Computed values

Sr3Fe3TaSi2O14 (P321) was studied in r²SCAN+U, where its Fe 3d orbital occupancy per atom equals 5.7, its occupied Fe 3d band centre relative to the VBM equals -5.18 eV, its Ta 5d orbital occupancy per atom equals 2.3, its occupied Ta 5d band centre relative to the VBM equals -3.63 eV, its Si 3p orbital occupancy per atom equals 0.9 and its occupied Si 3p band centre relative to the VBM equals -3.81 eV.
Within DFT-r2SCAN, Al1 Pd4 Y1 Zn2 (R-3m, rhombohedral) is found to have a real dielectric function ε_1(633 nm) of -9.1 and an ε_2 at 633 nm of 11.
Al1 Au2 Eu1 Si1 (P4/nmm, tetragonal) was studied in DFT-r2SCAN, where its modulus of the Eu atomic spin moment with SO coupling equals 6.72 μB.
Within r²SCAN+U, Ag1 O9 Pu2 Tl3 (P-3m1, trigonal) is found to have a Pu 6d orbital occupancy per atom of 1.7, an occupied Pu 6d band centre relative to the VBM of -4.20 eV, a Pu 5f orbital occupancy per atom of 4.7, an occupied Pu 5f band centre relative to the VBM of -2.38 eV, an O 2p orbital occupancy per atom of 4.5 and an occupied O 2p band centre relative to the VBM of -2.58 eV.
Within r²SCAN+rVV10, S3 Zr1 (Cmcm, orthorhombic) is found to have a m_dh* of 2.9 m_e, an effective valence band density of states (300 K) of 1.2e+20 cm^-3 and an energy offset between the first and second valence bands of 0.06 eV.
In2 Ir2 Sr1 (P21/m, monoclinic) was studied in DFT-r2SCAN, where its hyperbolic bandwidth equals 0.00 eV and its absorptive part ε_2 of the interband dielectric function averaged from 800 to 2500 nm equals 37.
Within DFT-r2SCAN, Ag1 Al4 Au3 Sr2 (P-4m2, tetragonal) is found to have an elastic stiffness C11 of 128 GPa, an elastic stiffness C12 of 37.7 GPa, an elastic stiffness C13 of 68.1 GPa, an elastic stiffness C33 of 109 GPa, an elastic stiffness C44 of 35.3 GPa and an elastic stiffness C66 of 24.4 GPa.
Ag5 Nb1 Pd6 (Cmmm, orthorhombic) was studied in DFT-r2SCAN, where its average volume per atom equals 16.0 Å^3/atom.